{"formula": "otherwise H-saturated Ge(001)(2×1)", "case": "reaction Si3H8(g) → Si2H5* + SiH3* (dissociative adsorption; Si2H5 goes to the Ge atom and SiH3 to the Sn atom) at neighbouring atoms of two dimers in one row (bare Ge and bare Sn), surface cell area 2.56 nm²", "xc": "r²SCAN+rVV10", "new Si-Ge bond length in the product [Å]": 2.39, "new Si-Sn bond length in the product [Å]": 2.58}
{"formula": "bare Ge(100), with buckled dimers (p(2×2))", "case": "reaction SiH2Cl2 → SiH2Cl* + Cl* (dissociative adsorption), 1.28 nm² cell", "xc": "r²SCAN+rVV10", "new Si-Ge bond length in the product [Å]": 2.37, "new Cl-Ge bond length in the product [Å]": 2.22}